Calculated properties

fifth transition state in the aqueous cleavage of the Si-N bond of Si(NH2)2F-NHSiH3 (a cluster model of silicon nitride) by HF, 2 further explicit waters, etchant at 1 mol/L, associative path; at this point: Si-N breaks / B3LYP-D4/C-PCM (remark: the vibrations don't confirm a saddle) / Si-N distance (bond to the leaving group) 2.921 Å / magnitude of the imaginary frequency 24 cm-1
fourth transition state in the aqueous cleavage of the Si-N bond of SiF3-N(SiH3)2 (a cluster model of silicon nitride) by water (helped by H2PO4⁻), 3 further explicit waters, etchant at 1 mol/L, associative path; at this point: H transfer / B3LYP-D4/C-PCM / Si-N distance (bond to the leaving group) 1.820 Å / magnitude of the imaginary frequency 920 cm-1
intermediate IM1 of aqueous-phase Si-N bond hydrolysis facilitated by H$_{2}$SO$_{4}$ in the Si3N4 model cluster Si(OH)$_{3}$-NH$_{2}$, 3 further explicit waters, etchant at 1 mol/L, its parts already together, associative path; at this point: adduct / B3LYP-D4/C-PCM / Si-N distance (bond to the leaving group) 1.927 Å
first saddle point on the pathway for aqueous-phase Si–N cleavage by H$_{3}$PO$_{4}$ in a Si(NHSiH$_{3}$)(OH)$_{2}$–NHSiH$_{3}$ cluster representing silicon nitride, 3 further explicit waters, etchant at 1 mol/L, associative path; at this point: Si-O forms / B3LYP-D4/C-PCM / Si-N distance (bond to the leaving group) 1.868 Å / magnitude of the imaginary frequency 39 cm-1 / Si-O distance (forming bond) 2.723 Å / angle between the forming bond and the bond to the leaving group 178 degrees
fifth intermediate in the aqueous cleavage of the Si-N bond of SiF3-N(SiH3)2 (a cluster model of silicon nitride) by NH2O⁻, 3 further explicit waters, etchant at 1 mol/L, associative path; at this point: adduct / B3LYP-D4/C-PCM / Si-N distance (bond to the leaving group) 2.092 Å
the second transition state in the aqueous cleavage of the Si-N bond of Si(OSiH3)3-NHSiH3 (a cluster model of silicon oxynitride) by acid hydrolysis with H3O⁺, 3 further explicit waters, etchant at 1 mol/L, associative path; at this point: Si-N breaks and H transfer / B3LYP-D4/C-PCM / Si-N distance (bond to the leaving group) 2.519 Å / magnitude of the imaginary frequency 164 cm-1
gas-phase reaction MoOF4 + cyclo[NHSiH2NHSiH2] → MoO(NHSiH2NHSiH2F)F3, second reactant: a molecular model of a silazane ring of two Si; surface modeled: silicon nitride / ωB97X-D3(BJ) (remark: a structure keeps a stray imaginary mode) / Si-N distance (reacting bond in the second reactant) 1.73 Å / Si-N Mayer bond order (reacting bond in the second reactant) 1.05 / Hirshfeld charge on the Si at the reaction site in the second reactant 0.42 e
sixth transition state in the aqueous cleavage of the Si-N bond of Si(NH2)2(OH)-NHSiH3 (a cluster model of silicon nitride) by HF2⁻ with NH4⁺, 3 further explicit waters, etchant at 1 mol/L, its parts already together, associative path; at this point: Si-N breaks / B3LYP-D4/C-PCM / Si-N distance (bond to the leaving group) 2.541 Å / magnitude of the imaginary frequency 85 cm-1